Computed values

MoCo2Rh (Amm2) | r²SCAN | states at the Fermi level per eV per atom of its element (Mo 4d) 0.49 | states at the Fermi level per eV per atom of its element (Co 3d) 0.62 | states at the Fermi level per eV per atom of its element (Rh 4d) 0.36
CsCl-type NiGa | r²SCAN | states at the Fermi level per eV per atom of its element (Ni 3d) 0.48 | states at the Fermi level per eV per atom of its element (Ga 4s) 0.045 | states at the Fermi level per eV per atom of its element (Ga 4p) 0.22
CaIr6Si4 (P-6m2) | r²SCAN | states at the Fermi level per eV per atom of its element (Ca 3d) 0.18 | states at the Fermi level per eV per atom of its element (Ir 5d) 0.33 | states at the Fermi level per eV per atom of its element (Si 3p) 0.13
Li₃Nb₆O₁₁ (P3̄m1) | r²SCAN | states at the Fermi level per eV per atom of its element (Nb 4d) 0.098 | states at the Fermi level per eV per atom of its element (O 2p) 0.013
PrCo₂B₂C (I4/mmm) | r²SCAN | states at the Fermi level per eV per atom of its element (Pr 5d) 0.19 | states at the Fermi level per eV per atom of its element (Co 3d) 0.76 | states at the Fermi level per eV per atom of its element (B 2p) 0.065 | states at the Fermi level per eV per atom of its element (C 2p) 0.096
LaMnSi₂ (Cmcm) | r²SCAN | states at the Fermi level per eV per atom of its element (La 5d) 0.35 | states at the Fermi level per eV per atom of its element (La 4f) 0.090 | states at the Fermi level per eV per atom of its element (Mn 3d) 0.53 | states at the Fermi level per eV per atom of its element (Si 3p) 0.15
Gd2YMg3AgAu2 (Amm2) | r²SCAN | states at the Fermi level per eV per atom of its element (Gd 5d) 1.12 | states at the Fermi level per eV per atom of its element (Gd 4f) 0.059 | states at the Fermi level per eV per atom of its element (Y 4d) 1.20 | states at the Fermi level per eV per atom of its element (Ag 4d) 0.035 | states at the Fermi level per eV per atom of its element (Au 5d) 0.063
Ta₂NiGa₃ (P6₃/mmc) | r²SCAN | states at the Fermi level per eV per atom of its element (Ta 5d) 0.55 | states at the Fermi level per eV per atom of its element (Ni 3d) 0.47 | states at the Fermi level per eV per atom of its element (Ga 4s) 0.007 | states at the Fermi level per eV per atom of its element (Ga 4p) 0.088